{"formula": "Ti3TaSn2", "sg": "P-3m1", "case": "(10-10) surface, 16.1 Å film", "xc": "HSE06 hybrid DFT", "D(E) averaged from about 0.2 eV below to about 0.2 eV above E_F [states/eV per atom]": 0.536}
{"formula": "Ru5Pt4", "sg": "I4/mmm", "case": "(100) surface, 8.1 Å film", "xc": "r²SCAN+SOC", "D(E) averaged from about 0.2 eV below to about 0.2 eV above E_F [states/eV per atom]": 1.142}
{"formula": "Mn-Pd-Ag compound Mn2Pd6Ag", "sg": "C2/m", "case": "(100) facet, d_slab = 8.2 Å", "xc": "WC", "remark": "not the ground state", "D(E) averaged from about 0.2 eV below to about 0.2 eV above E_F [states/eV per atom]": 0.744, "spin polarisation near the Fermi level [%]": -3.19, "largest local magnetic moment (spin contribution) [μ_B]": 4.287}
{"formula": "yttrium scandium silicide (YScSi)", "sg": "I4/mmm", "case": "(100) facet, d_slab = 6.3 Å", "xc": "r²SCAN+D3(BJ)", "D(E) averaged from about 0.2 eV below to about 0.2 eV above E_F [states/eV per atom]": 1.276}
{"formula": "U2SbN2", "sg": "P-3m1", "case": "(11-20) facet, d_slab = 7.6 Å", "xc": "GGA-PBEsol", "D(E) averaged from about 0.2 eV below to about 0.2 eV above E_F [states/eV per atom]": 1.860, "spin polarisation near the Fermi level [%]": 83.67, "largest local magnetic moment (spin contribution) [μ_B]": 1.151}
{"formula": "gold bismuth antimonide (AuBi2Sb)", "sg": "R-3m", "case": "(10-10) facet, d_slab = 7.4 Å", "xc": "HISS", "D(E) averaged from about 0.2 eV below to about 0.2 eV above E_F [states/eV per atom]": 0.217}
{"formula": "tantalum molybdenum boride (TaMo2B2)", "sg": "P4/mbm", "case": "(100) facet, d_slab = 12.1 Å", "xc": "GGA-PBEsol", "D(E) averaged from about 0.2 eV below to about 0.2 eV above E_F [states/eV per atom]": 0.489}
{"formula": "Y-Zn-Ga compound Y3Zn2Ga", "sg": "P-3m1", "case": "(10-10) facet, d_slab = 8.6 Å", "xc": "r2SCAN meta-GGA", "D(E) averaged from about 0.2 eV below to about 0.2 eV above E_F [states/eV per atom]": 0.912}